{"formula": "HfZrO4", "sg": "R-3m", "xc": "PBEsol", "hole eff. mass (directional harmonic avg.) [m0]": 0.709}